Simulation summary

* the gas-phase ligand exchange InCl3 + SiF4 → InCl2F + SiClF3: ωB97X-D3(BJ) In–Cl bond distance (reacting bond, first reactant) 2.28 Å, Mayer bond order (MBO) of the reactive In–Cl bond in the first reactant 1.06, In Hirshfeld charge (first reactant) 0.67 e, internuclear distance of the reacting Si–F bond in the second reactant 1.57 Å, Mayer's bond order for the reacting silicon-fluorine bond in the second-listed reactant 1.20, Hirshfeld charge at the Si center of the second reactant 0.69 e
* pre-reaction complex of the gas-phase ligand exchange InCl3 + SiH2I2 → InCl2I + SiH2ClI, singlet: ωB97X-D3(BJ) In-Cl internuclear distance for the bond broken in going from reactants to products 2.33 Å, bond order (Mayer) of the In–Cl bond broken on going from reactants to products 0.93, Si-I internuclear distance for the bond broken in going from reactants to products 2.47 Å, bond order (Mayer) of the Si–I bond broken on going from reactants to products 0.99, In–I separation for the bond created by the reaction 2.87 Å, Mayer bond order of the In–I bond formed in the reaction 0.42
* gaseous InCl2(hmds)⁻, doublet, anion of: (bis(trimethylsilyl)amido)dichloroindium: ωB97X-D3(BJ) central atom–ligand distance d(In–Cl) 2.452 Å, In–N separation 2.125 Å, θ(Cl–In–Cl) 104 °, smallest angle subtended at indium by its chlorine and nitrogen neighbours 104 °, maximum Cl–In–N valence angle 110 °